When Y on Si's site in zinc-blende SiGe in F-43m (an ordered alloy, net spin 1 μB at charge 0 and 0 μB at charge -1) is calculated with r2SCAN meta-GGA, the configuration-coordinate difference ΔQ between the q = 0 and q = -1 equilibrium geometries is 5.35 amu^½ Å and the maximum ionic displacement between the 0 and -1 charge states is 0.38 Å. We ran HSE06 hybrid DFT on Os on Si's site in β-Si3N4 in P63/m (net spin 1 μB at charge -5 and 0 μB at charge -6) (remark: an unsure charge correction) and found that its configuration-coordinate difference ΔQ between the q = -5 and q = -6 equilibrium geometries is 1.31 amu^½ Å and its maximum ionic displacement between the -5 and -6 charge states is 0.11 Å. We ran DD-r2SCAN on the Os(Ga) defect in Ga1 In1 O4 Zn1 in P2/m (with its cations ordered, net spin 2 μB at charge +3 and 1 μB at charge +2) and found that its configuration-coordinate difference ΔQ between the q = +3 and q = +2 equilibrium geometries is 2.44 amu^½ Å and its maximum ionic displacement between the +3 and +2 charge states is 0.20 Å. When C on Si's site near the interface of SiO2 on the polar faces of 4H-SiC (0.8 Å into the 4H-SiC from interface 1, the Si face, (0001), of 4H-SiC against SiO2, at a site bonded to 3 C + 1 O) is calculated with HSE06 hybrid DFT (remark: one site in one model; includes a wider rearrangement of the stack; this method missed its lab check; includes rebonding), the configuration-coordinate difference ΔQ between the +2 and 0 charge states is 15.2 amu^½ Å.